Calculated properties

At the PET-OMAD-S (machine-learned potential) level, 2H-copper aluminum dioxide in P63/mmc (-3% uniaxial strain along [1-100]) shows an E_strain of 7.697 meV/atom and a uniaxial normal stress (compression negative) of -8.395 GPa.